Calculated properties

amorphous oxide of In and Ga in the atomic ratio 1:5, O atom (bonded to 3 Ga; 2.86 Å from the defect) at an O vacancy holding one H (charge +1; as H on metal; the missing O was bonded to 3 Ga; nearest metals Ga at 1.8 Å, Ga at 1.8 Å, Ga at 2.2 Å, Ga at 3.5 Å and Ga at 3.9 Å) by r2SCAN (remark: such values missed their lab check; a learned potential made the glass) -> C_Q (e²qQ/h) of ¹⁷O 4.94 MHz, electric field gradient asymmetry parameter 0.15
amorphous InGaZnO4 (cooled at 270 K/ps), O atom (bonded to 1 Ga and 3 Zn; 2.65 Å from the defect) at an O vacancy (charge +2; the missing O was bonded to 1 In, 1 Ga and 2 Zn; nearest metals In at 2.4 Å, Zn at 2.4 Å, Ga at 2.6 Å, Zn at 3.0 Å and Zn at 3.2 Å) by r2SCAN (remark: such values missed their lab check; a learned potential made the glass) -> C_Q (e²qQ/h) of ¹⁷O 2.08 MHz, electric field gradient asymmetry parameter 0.44
amorphous In-Ga-Zn-O (In:Ga:Zn = 2:1:1), O atom (bonded to 1 Ga and 2 Zn; 3.48 Å from the defect) at interstitial H (charge +1; as a hydroxyl; nearest metals Zn at 2.4 Å, Ga at 2.5 Å, In at 2.7 Å, Zn at 2.8 Å and Ga at 3.1 Å) by r2SCAN (remark: such values missed their lab check; a learned potential made the glass) -> C_Q (e²qQ/h) of ¹⁷O 4.35 MHz, electric field gradient asymmetry parameter 0.39
amorphous In-Ga-Zn-O (In:Ga:Zn = 2:2:1), O atom (bonded to 3 In and 1 Ga; 2.68 Å from the defect) at interstitial H (charge -1; as H on metal; nearest metals Ga at 1.8 Å, In at 2.0 Å, In at 2.7 Å, In at 3.0 Å and Ga at 3.0 Å) by r2SCAN (remark: such values missed their lab check; a learned potential made the glass; usually not the lowest form at this charge) -> C_Q (e²qQ/h) of ¹⁷O 3.38 MHz, electric field gradient asymmetry parameter 0.87
amorphous In-Ga-Zn-O (In:Ga:Zn = 10:1:1), O atom (bonded to 2 In and 1 Ga; 2.56 Å from the defect) at an O vacancy holding one H (charge +1; as H on metal; the missing O was bonded to 3 In; nearest metals In at 2.0 Å, In at 2.3 Å, In at 2.4 Å, In at 3.1 Å and In at 3.6 Å) by LAK on r2SCAN geometries (remark: such values missed their lab check; a learned potential made the glass) -> C_Q (e²qQ/h) of ¹⁷O 3.44 MHz
amorphous In-Ga-Zn-O (In:Ga:Zn = 1:3:6), O atom (bonded to 1 Ga and 3 Zn; 2.63 Å from the defect) at an O vacancy (charge 0; the missing O was bonded to 1 Ga and 3 Zn; nearest metals Zn at 2.1 Å, Zn at 2.1 Å, Zn at 2.5 Å, Ga at 2.6 Å and Ga at 3.1 Å) by HSE06 on r2SCAN geometries (remark: such values missed their lab check; a learned potential made the glass) -> C_Q (e²qQ/h) of ¹⁷O 4.47 MHz
amorphous oxide of In and Ga in the atomic ratio 3:1, O atom (bonded to 2 In and 1 Ga; to 3 In and 1 Ga without the defect; 2.91 Å from the defect) at an O vacancy (charge +2; the missing O was bonded to 3 In; nearest metals In at 2.3 Å, In at 2.4 Å, In at 2.5 Å, In at 2.8 Å and Ga at 3.7 Å) by r2SCAN (remark: such values missed their lab check; a learned potential made the glass) -> C_Q (e²qQ/h) of ¹⁷O 4.39 MHz, electric field gradient asymmetry parameter 0.23
amorphous In2O3, O atom (bonded to 4 In at 2.16 to 2.35 Å), defect-free, quenched sample 1 by r2SCAN (remark: such values missed their lab check; a learned potential made the glass) -> C_Q (e²qQ/h) of ¹⁷O 1.28 MHz, electric field gradient asymmetry parameter 0.23
amorphous oxide of In and Zn in the atomic ratio 5:1, O atom (bonded to 3 In and 1 Zn at 2.15 to 2.24 Å), quenched structure 1, no defects by HSE06 on r2SCAN geometries (remark: such values missed their lab check; a learned potential made the glass) -> C_Q (e²qQ/h) of ¹⁷O 2.30 MHz
amorphous In-Ga-Zn-O (In:Ga:Zn = 3:1:2), O atom (bonded to 2 In and 2 Ga at 1.87 to 2.42 Å), quenched structure 7, no defects by r2SCAN (remark: such values missed their lab check; a learned potential made the glass; the sign means little, as η is near 1) -> C_Q (e²qQ/h) of ¹⁷O 2.30 MHz, electric field gradient asymmetry parameter 0.97
amorphous In-Zn oxide (In:Zn = 1:1), O atom (bonded to 2 In and 3 Zn at 1.93 to 2.55 Å), defect-free, quenched sample 4 by LAK on r2SCAN geometries (remark: such values missed their lab check; a learned potential made the glass) -> C_Q (e²qQ/h) of ¹⁷O -2.62 MHz
amorphous oxide of In and Zn in the atomic ratio 1:3, O atom (bonded to 4 Zn; 3.78 Å from the defect) at interstitial H (charge -1; as a hydroxyl; nearest metals Zn at 2.2 Å, In at 2.4 Å, Zn at 2.5 Å, In at 2.6 Å and Zn at 2.6 Å) by HSE06 on r2SCAN geometries (remark: such values missed their lab check; a learned potential made the glass; it may ionize in a larger cell; metals trap two of the electrons, and in HSE06 such forms are almost never as stable as charge +1; includes a lasting rearrangement of the glass) -> C_Q (e²qQ/h) of ¹⁷O -2.28 MHz
amorphous In-Ga-Zn oxide (In:Ga:Zn = 4:2:3), O atom (bonded to 2 In and 2 Zn at 2.02 to 2.14 Å), defect-free, quenched sample 6 by r2SCAN with semicore states (remark: such values missed their lab check; a learned potential made the glass) -> C_Q (e²qQ/h) of ¹⁷O -2.73 MHz
amorphous oxide of In and Ga in the atomic ratio 1:2, O atom (bonded to 1 In and 2 Ga; 2.81 Å from the defect) at interstitial H (charge -1; as a hydroxyl; nearest metals Ga at 2.4 Å, In at 2.5 Å, In at 2.8 Å, Ga at 2.9 Å and Ga at 3.0 Å) by HSE06 on r2SCAN geometries (remark: such values missed their lab check; a learned potential made the glass; it may ionize in a larger cell; metals trap two of the electrons, and in HSE06 such forms are almost never as stable as charge +1) -> C_Q (e²qQ/h) of ¹⁷O 5.41 MHz
amorphous oxide of In and Ga in the atomic ratio 2:1, O atom (bonded to 1 In and 2 Ga; 3.28 Å from the defect) at an O vacancy (charge 0; the missing O was bonded to 2 In and 1 Ga; nearest metals In at 1.5 Å, In at 1.8 Å, Ga at 1.9 Å, Ga at 3.5 Å and In at 3.6 Å) by LAK on r2SCAN geometries (remark: such values missed their lab check; a learned potential made the glass) -> C_Q (e²qQ/h) of ¹⁷O 5.28 MHz
amorphous oxide of In and Ga in the atomic ratio 1:1, O atom (bonded to 3 Ga at 1.83 to 2.05 Å) (the lower in coupling of 2 such), quenched structure 3, no defects by LAK on r2SCAN geometries (remark: such values missed their lab check; a learned potential made the glass) -> C_Q (e²qQ/h) of ¹⁷O 4.49 MHz
amorphous In-Ga-Zn-O (In:Ga:Zn = 1:2:1), O atom (bonded to 3 In and 1 Zn; 2.91 Å from the defect) at an O vacancy holding one H (charge +1; as H on metal; the missing O was bonded to 1 In, 2 Ga and 1 Zn; nearest metals Ga at 1.8 Å, In at 2.0 Å, Ga at 2.5 Å, Zn at 2.6 Å and Ga at 3.7 Å) by r2SCAN (remark: such values missed their lab check; a learned potential made the glass) -> C_Q (e²qQ/h) of ¹⁷O -2.72 MHz, electric field gradient asymmetry parameter 0.40
amorphous In-Ga-Zn oxide (In:Ga:Zn = 3:1:1), O atom (bonded to 4 In at 2.11 to 2.40 Å), defect-free, quenched sample 3 by r2SCAN with semicore states (remark: such values missed their lab check; a learned potential made the glass) -> C_Q (e²qQ/h) of ¹⁷O 3.00 MHz
amorphous In-Ga-Zn oxide (In:Ga:Zn = 1:1:4), O atom (bonded to 1 In, 1 Ga and 1 Zn at 1.82 to 2.16 Å), defect-free, quenched sample 3 by LAK on r2SCAN geometries (remark: such values missed their lab check; a learned potential made the glass; the sign means little, as η is near 1) -> C_Q (e²qQ/h) of ¹⁷O 4.45 MHz
amorphous oxide of Ga and Zn in the atomic ratio 1:5, O atom (bonded to 4 Zn; 3.81 Å from the defect) at interstitial H (charge -1; as H on metal; nearest metals Zn at 1.6 Å, Zn at 1.8 Å, Zn at 2.6 Å, Ga at 2.9 Å and Zn at 3.2 Å) by HSE06 on r2SCAN geometries (remark: such values missed their lab check; a learned potential made the glass; usually not the lowest form at this charge) -> C_Q (e²qQ/h) of ¹⁷O 2.79 MHz
amorphous In-Ga-Zn-O (In:Ga:Zn = 2:3:1), O atom (neighbours Ga at 1.87 Å (which has 5 O), Ga at 1.87 Å (4 O), In at 2.14 Å (6 O); 2.33 Å from the defect) at interstitial H (charge -1; as H on metal; nearest metals In at 1.8 Å, Ga at 1.8 Å, Zn at 2.8 Å, Ga at 3.0 Å and In at 3.1 Å) by r2SCAN (remark: such values missed their lab check; a learned potential made the glass; usually not the lowest form at this charge) -> C_Q (e²qQ/h) of ¹⁷O 6.54 MHz, electric field gradient asymmetry parameter 0.19
amorphous In-Ga-Zn oxide (In:Ga:Zn = 4:1:1), O atom (bonded to 2 In and 1 Ga; to 3 In and 1 Ga without the defect; 2.61 Å from the defect) at interstitial H (charge -1; as H on metal; nearest metals Zn at 1.7 Å, In at 2.1 Å, Ga at 2.2 Å, In at 3.2 Å and In at 3.7 Å) by LAK on r2SCAN geometries (remark: such values missed their lab check; a learned potential made the glass; usually not the lowest form at this charge; includes a lasting rearrangement of the glass; the sign means little, as η is near 1) -> C_Q (e²qQ/h) of ¹⁷O -4.34 MHz
amorphous Ga2O3, O atom (bonded to 3 Ga at 1.83 to 1.90 Å) (the higher in coupling of 2 such), quenched structure 4, no defects by r2SCAN with semicore states (remark: such values missed their lab check; a learned potential made the glass) -> C_Q (e²qQ/h) of ¹⁷O 5.27 MHz
amorphous In-Ga-Zn oxide (In:Ga:Zn = 1:3:2), O atom (bonded to 1 In, 1 Ga and 2 Zn; 2.72 Å from the defect) at interstitial H (charge +1; as a hydroxyl; nearest metals Zn at 2.4 Å, In at 2.4 Å, Zn at 2.5 Å, Zn at 2.7 Å and Zn at 2.7 Å) by r2SCAN (remark: such values missed their lab check; a learned potential made the glass; the sign means little, as η is near 1) -> C_Q (e²qQ/h) of ¹⁷O -2.87 MHz, electric field gradient asymmetry parameter 0.94